Ca₂Zn₄Si₃Ge (space group #38) by r²SCAN => mean interatomic distance between germanium and its 5 nearest neighbouring atoms 2.526 Å
PrMn2Ge2 (space group I4/mmm) by PBEsol (remark: doubtful) => mean interatomic distance between germanium and its 5 nearest neighbouring atoms 2.453 Å